Calculated properties

Formula  Symmetry  System  Method  Remark  Result
Li2AgSn2  -  (001)-oriented film, thickness: approx. 10 Å, indexing: ordered cell, substitution: Zn for outermost Li  PBE  doubtful  density of states within about 0.2 eV of the Fermi level 0.554 states/eV per atom
NiPtGeSi  Pmn21  -  MACE-MPA-0 (machine-learned potential)  -  shear modulus (Hill average) 54.03 GPa; Young's modulus (Hill average) 144.1 GPa; Poisson's ratio (Hill average) 0.334; longitudinal speed of sound in a polycrystal 4.638 km/s; transverse speed of sound in a polycrystal 2.317 km/s; elastic Debye temperature 316.5 K
MgHgSeTe  R3m  neutral magnesium antisite on the tellurium site, supercell of 28 atoms  PBEsol  -  largest spin moment on one atom 0.004 μB
LaYPd5Zn5  P3m1  substitutional indium impurity at the zinc site (site 3 of 3), 1 of 15 replaced  PBEsol  -  substitution energy 0.26 eV
W4Se7Te  Pm  neutral tellurium antisite on the selenium site (site 7 of 7), supercell of 24 atoms  HSE06@PBE  -  calculated widest gap near the Fermi level 1.122 eV; calculated gap between filled and empty levels 1.122 eV
CaPd2Ge2  I4/mmm  (100) facet, slab thickness = 6.5 Å  PBE  -  surface energy 0.94 J/m²
CdSnS3  R3m  nanosheet, 1 layer thick  PBE+D3(BJ)  -  energy of formation -0.35 eV per atom
calcite CaCO3  R-3c  neutral O vacancy, 30-atom cell  r2SCAN  -  mean outward shift of the defect site's first shell of neighbours -0.305 Å; largest shift of a host atom 0.356 Å